DFT results

Adsorbed F* on the (0001) facet of hexagonal ruthenium metal (Ru) in No. 194 (one F atom for each 8.1 Å of step, square-microfaceted close-packed A step, on a non-reconstructed (01-19) vicinal face whose terraces average 10.5 Å across and are bounded alternately by A and B steps) was studied in DFT (PBEsol) (remark: not checked against measurements), where its step binding energy (most stable step site vs. most stable terrace site, positive if the step is favored) equals 0.54 eV, its change in step energy per unit length on moving F from the terrace to the step equals -67 meV/Å, its log10 enrichment factor of the preferred step site over the preferred terrace site from dilute-limit Boltzmann statistics at 25 °C equals 9.2, its log10 enrichment factor of the preferred step site over the preferred terrace site from dilute-limit Boltzmann statistics at 200 °C equals 5.8 and its log10 enrichment factor of the preferred step site over the preferred terrace site from dilute-limit Boltzmann statistics at 400 °C equals 4.1.
The Al impurity on the (111) surface of cubic copper (Cu) in No. 225 (unreconstructed stepped (332) surface with 11.7 Å wide terraces separated by close-packed, {111}-microfaceted B steps, one Al every 7.6 Å along the step direction) was studied in DFT (PBEsol) (remark: not checked against measurements; sensitive to the k-mesh; the binding is too near zero to tell its sign), where its step binding energy (most stable step site vs. most stable terrace site, positive if the step is favored) equals -0.05 eV, its change in step energy per unit length on moving Al from the terrace to the step equals 6 meV/Å, its log10 enrichment factor of the preferred step site over the preferred terrace site from dilute-limit Boltzmann statistics at 25 °C equals -0.8, its log10 enrichment factor of the preferred step site over the preferred terrace site from dilute-limit Boltzmann statistics at 200 °C equals -0.5 and its log10 enrichment factor of the preferred step site over the preferred terrace site from dilute-limit Boltzmann statistics at 400 °C equals -0.4.